Calculated properties

Compound  Space group  Case  Functional  Remark  Result
the gas-phase oxygen transfer RuCl4 + N2O → RuOCl4 + N2  -  -  r²SCAN-D4//ωB97X-D3(BJ)  the same calculation in ωB97M-V missed its lab check on activation energies; a ground state's spin is unsure; spin-contaminated; a far lower saddle may exist  enthalpy barrier at 298 K with respect to the free reactants on the singlet potential energy surface 101.7 kJ/mol
H loss from adsorbed Co(CH2CHCH2)(CO)3 to give Co(CH2CHCH)(CO)3* and H* on the Co/Si termination of CoSi(100) after preadsorption of 2.6 CH2CHCH2/nm²  -  supercell area of 1.56 nm²  RPBE//rev-vdW-DF2  -  difference in gas-referenced transition-state energy between the covered and clean surfaces (covered − clean) 1.42 eV
silicon  -  substitutional Sn atom adjacent to a substitutional Pt atom, charge +1, spin 1/2, about Cs symmetry, nucleus: Si with 4 Si at 2.35 Å, 3.76 Å from the atom with the most spin, mean of 2 alike  DD-PBE0 on HSE06 geometries  the isotropic part lacks core polarization  A_iso(²⁹Si) -15.3 MHz; axial spin-dipolar term b of the ²⁹Si A-tensor (A∥ = a_iso + 2b) -3.96 MHz
solid Os(cod)(acac)2  -  molecular crystal, sp. gr. P21/c, Z(primitive) = 4, assumed isotypic with the Ru analogue  rev-vdW-DF2  this method missed its lab check on differences between like compounds; this functional's sublimation energies depend on the pseudopotentials  sublimation energy excluding zero-point and thermal contributions 129.8 kJ/mol; molar enthalpy of sublimation at T = 298 K, taken as the electronic sublimation energy minus 2RT 124.8 kJ/mol; intermolecular cohesive energy (molecules fixed in their crystal conformation) 135.6 kJ/mol; energy of the gas-phase optimised molecule relative to the isolated molecule in its crystal conformation -5.8 kJ/mol
amorphous La2Si2O7  -  reaction Si-O + H2 → Si-H + H-O of one molecule with one Si-O bond, at one 1.63 Å bond picked for a low transition state, with the attacked Si bonded to 4 O, and the leaving O to 1 Si and 2 La at angles of 99° and 124° to the bond, before the molecule comes  r²SCAN+rVV10  a learned potential made the glass  Bader charge on Si at the site of attack 3.20 e; AIM charge on the departing oxygen atom -1.52 e
HZO  Pc  substitutional W impurity at the Hf site, polar orthorhombic phase, Hf and Zr in alternate (001) planes, charge -2, spin 1, about C1 symmetry, nucleus: W with 6 O at 2.07 to 2.28 Å and 1 Zr at 2.87 Å, part of the defect and with the most spin  DD-PBE0 on HSE06 geometries  this charge is never the stable one  integrated spin magnetization in the atom's Voronoi volume 1.581 electrons
bismuth impurity at the asymmetric Σ9 CSL boundary on (111)/(-1-15), tilted about [1-10], in fcc Cu  -  solute swapped for a Cu atom 1.6 Å from the plane of the boundary, one per 1.00 nm² of boundary area  r2SCAN meta-GGA  this method missed its lab check  energy of the segregated solute minus that of the solute on a substitutional site in bulk Cu -0.62 eV
a-Ga-Zn-O (cation ratio Ga:Zn = 2:1)  -  Zn atom (bonded to 4 O; 3.55 Å from the defect) at interstitial H (charge -1; as a hydroxyl; nearest metals Ga at 2.4 Å, Ga at 2.6 Å, Ga at 2.9 Å, Zn at 3.0 Å and Ga at 3.1 Å)  LAK on r²SCAN geometries  such values missed their lab check; a learned potential made the glass; metals trap two of the electrons  ⁶⁷Zn quadrupolar coupling constant C_Q 12.7 MHz
gaseous In(NH2)(NHtBu)2  -  name: amidobis(tert-butylamido)indium  binary-encounter-Bethe (BEB) theory on G0W0 levels//ωB97X-D3(BJ)  not checked against measurements  electron energy E_max at peak ionization cross section 74 eV
MoP  P-6m2  WC-type structure, in tension along [0001], other stresses relaxed  r2SCAN meta-GGA  past the first instability in r2SCAN  volume change at 32.5% tensile strain 6.3 %; volume change at 35% tensile strain 7.1 %; volume change at 37.5% tensile strain 7.7 %; volume change at 40% tensile strain 8.3 %; volume change at 42.5% tensile strain 8.9 %
the gas-phase oxidative addition RhCl3 + PH3 → RhH(PH2)Cl3  -  -  ωB97X-D3(BJ)  a ground state's spin is unsure; a species has a lower, rearranged form; the bond is only partly broken in the product  phosphorus–hydrogen distance across the broken bond in the product 1.71 Å; MBO(P···H) for the cleaved bond in the product 0.39; Rh–P internuclear separation for the product's new bond 2.28 Å; MBO of the newly formed Rh–P bond in the product 0.87; Rh–H internuclear separation for the product's new bond 1.56 Å; MBO of the newly formed Rh–H bond in the product 0.54
SiH3CH3* → CH3* + SiH3* on tetragonal WSi2(112) (Si-terminated) with 18.5 W/nm² preadsorbed  -  supercell area of 1.24 nm²  RPBE//rev-vdW-DF2  the layer is metastable; only an estimate, as no saddle converged; it binds differently on the clean surface; further bonds break past the saddle  difference in gas-referenced transition-state energy between the covered and clean surfaces (covered − clean) -3.71 eV
3C-silicon carbide  -  Si vacancy adjacent to a substitutional P impurity at the Si site, 3C polytype, charge -1, Cs symmetry, local vibrational mode: the 3rd highest of 3, mostly of atoms other than the defect's P, in a phonon gap  r2SCAN meta-GGA  its lab check passed, but had no case like this  vibrational frequency in the harmonic approximation 719 cm⁻¹; wavenumber ν̃ in the harmonic approximation (C-13 rather than C-12 at a site 1.85 Å away from the defect's P) 702 cm⁻¹
a-In–Ga–Zn–O with cation ratio In:Ga:Zn = 1:1:4  -  Zn atom (bonded to 4 O; 3.37 Å from the defect) at interstitial H (charge -1; as a hydroxyl; nearest metals Zn at 2.5 Å, Zn at 2.5 Å, Zn at 2.5 Å, Zn at 2.8 Å and Ga at 3.2 Å)  r2SCAN meta-GGA  such values missed their lab check; a learned potential made the glass; it may ionize in a larger cell; metals trap two of the electrons, and in HSE06 such forms are almost never as stable as charge +1; the sign means little, as η is near 1  ⁶⁷Zn quadrupolar coupling constant C_Q -21.4 MHz; asymmetry parameter η of the electric field gradient tensor 0.97
cubic La2O3  Ia-3  interstitial N  r2SCAN meta-GGA  the spin is unsure; a lower state may be missing  number of unpaired spins in charge state +3 0.0; number of unpaired spins in charge state +2 1; number of unpaired spins in charge state 0 1; number of unpaired spins in charge state -1 0.0; number of unpaired spins in charge state -3 0.0; m_loc(N), q = +2, PAW-sphere projection 0.43 μB
α-AlF3(01-12) at its fivefold site  -  ligand transfer F* + Ga(NMe2)3 → NMe2* + GaF(NMe2)2, which hands NMe2 to a top Al atom (originally bonded to 5 F), 1.92 nm² cell  r²SCAN+rVV10  this method missed its lab check on barriers; a higher saddle may lie on the way; a lower path may exist; the saddle may be that of another motion  activation barrier relative to the adsorbed state 1.79 eV; TS energy relative to separated reactants -1.72 eV; reverse barrier height referenced to the adsorbed products 0.96 eV